First-principles data

Mg2Si2As3P (C2), Al on Mg's site; HSE06; ε(0/+) − Ev 1.79 eV; Ec − ε(0/+) 0.04 eV
alpha-Si3N4, N vacancy, site 2a at 0 0 0.29; HSE06; ε(3-/2-) − Ev 5.30 eV; Ec − ε(3-/2-) 0.84 eV
SrSc2(SeO3)4 (P-1), Sc-site Mn, site 1e at 0.5 0.5 0; HSE06; ε(0/+) − Ev 1.13 eV; Ec − ε(0/+) 4.50 eV; ε(-/0) − Ev 2.47 eV; Ec − ε(-/0) 3.15 eV
Ag2CdGeTe3Se (Cm), Te-site F, site 4b at 0.12 0.23 0.73; HSE06; ε(0/+) − Ev 0.63 eV; Ec − ε(0/+) 0.01 eV
BaSnF6 (R-3), F vacancy; HSE06; ε(0/+) − Ev 5.44 eV; Ec − ε(0/+) 2.41 eV; ε(-/0) − Ev 5.69 eV; Ec − ε(-/0) 2.16 eV
Ba2ZnSb2 (Ibam), Ba-site Tb; r²SCAN+rVV10 with HSE06 band edges (remark: 4f levels left out); ε(0/+) − Ev 0.77 eV; Ec − ε(0/+) 0.03 eV
ScOCl (Pmmn), O vacancy; r²SCAN+rVV10 with HSE06 band edges; ε(+/2+) − Ev 2.75 eV; Ec − ε(+/2+) 3.25 eV; ε(0/+) − Ev 3.73 eV; Ec − ε(0/+) 2.27 eV; ε(-/0) − Ev 5.36 eV; Ec − ε(-/0) 0.64 eV
cubic InN, In-site Mg; r²SCAN with HSE06 band edges; ε(-/0) − Ev 0.15 eV; Ec − ε(-/0) 0.32 eV [measured: InN (P63mc): defect level above the valence band 61 meV (for Mg, acceptor, approximate, low temperature, partially carrier-compensated layers, photoluminescence), defect level above the valence band 0.06 eV (for Mg, acceptor)]
BN (F-43m), C on B's site next to S on N's site; PBE0 (remark: C_B–S_N(0) can rearrange into a lower defect; C_B–S_N can rearrange into a lower defect); ε(0/+) − Ev 4.57 eV
CdZn3Se4 (P-4m2), H at an interstitial site; HSE06; ε(-/+) − Ev 1.66 eV; Ec − ε(-/+) 0.44 eV
AgMg2InTe4 (I-42m), Mg on Ag's site; HSE06 (remark: further charges may be stable); ε(0/+) − Ev 2.03 eV; Ec − ε(0/+) 0.03 eV
Cd2ZnTe2Se (Cmc21), F on Te's site; r²SCAN+rVV10 with HSE06 band edges; ε(-/+) − Ev 1.17 eV; Ec − ε(-/+) 0.58 eV
MgCdTe2 (R3m), Te vacancy, site 3a at 0 0 0.88; r²SCAN+rVV10 with HSE06 band edges; ε(0/2+) − Ev 1.05 eV; Ec − ε(0/2+) 1.17 eV; ε(-/0) − Ev 1.75 eV; Ec − ε(-/0) 0.47 eV; ε(2-/-) − Ev 1.89 eV; Ec − ε(2-/-) 0.33 eV
Sr6CaZr(BO3)6 (R-3), Zr-site Al; r²SCAN with HSE06 band edges (remark: further charges may be stable); ε(-/0) − Ev 1.54 eV; Ec − ε(-/0) 4.54 eV
Ca6Bi2AsP (P2_1/c), As-site C; r²SCAN+rVV10 with HSE06 band edges; ε(0/+) − Ev 0.06 eV; Ec − ε(0/+) 1.31 eV; ε(-/0) − Ev 0.63 eV; Ec − ε(-/0) 0.74 eV
ZnAl2GeN4 (I-42m), Al-on-Ge antisite defect; HSE06 (remark: further charges may be stable); ε(0/+) − Ev 0.24 eV; Ec − ε(0/+) 3.99 eV; ε(-/0) − Ev 0.60 eV; Ec − ε(-/0) 3.63 eV
Ag2CdSiSe3S (Cm), S vacancy; r²SCAN+rVV10 with HSE06 band edges; ε(0/2+) − Ev 0.03 eV; Ec − ε(0/2+) 1.49 eV; ε(-/0) − Ev 1.26 eV; Ec − ε(-/0) 0.25 eV
Ga3AlN4 (Cm), Mg on Al's site; r²SCAN with HSE06 band edges (remark: further charges may be stable); ε(-/0) − Ev 0.52 eV; Ec − ε(-/0) 3.21 eV
Bi10Mo3O24 (C2), Bi interstitial; DD-RSH-CAM (remark: further charges may be stable); ε(3+/5+) − Ev 0.88 eV; Ec − ε(3+/5+) 3.70 eV; ε(+/3+) − Ev 2.85 eV; Ec − ε(+/3+) 1.73 eV; ε(-/+) − Ev 3.17 eV; Ec − ε(-/+) 1.41 eV
YCo3O6 (C2/m), Y-on-Co antisite defect, site 4h at 0 0.17 0.5; HSE06; ε(-/0) − Ev 3.06 eV; Ec − ε(-/0) 1.11 eV; ε(2-/-) − Ev 3.24 eV; Ec − ε(2-/-) 0.93 eV; ε(3-/2-) − Ev 3.76 eV; Ec − ε(3-/2-) 0.41 eV
ZnPt3O6 (Cmmm), O-site F, site 4j at 0 0.15 0.5; r²SCAN with HSE06 band edges (remark: further charges may be stable); ε(0/+) − Ev 0.57 eV; Ec − ε(0/+) 0.66 eV
Au2O(SeO3)2 (Pba2), O vacancy, site 2a at 0 0 0.69; HSE06; ε(-/0) − Ev 2.23 eV; Ec − ε(-/0) 0.77 eV
PtF4 (Fdd2), Li at an interstitial site; r²SCAN with HSE06 band edges; ε(0/+) − Ev 2.32 eV; Ec − ε(0/+) 1.12 eV
pyrochlore In2Ge2O7, O interstitial; r²SCAN with HSE06 band edges; ε(0/2+) − Ev 0.99 eV; Ec − ε(0/2+) 2.09 eV